First-principles data

[GGA-PBEsol] monoclinic YNbO4 (yttrium orthoniobate) [P21/c, #14]: hole mass (harmonic mean over directions) = 4.313 m_e, shear modulus (Hill average) = 84.65 GPa, Young's modulus (Hill average) = 219.5 GPa, Poisson's ratio (Hill average) = 0.296, longitudinal speed of sound in a polycrystal = 7.468 km/s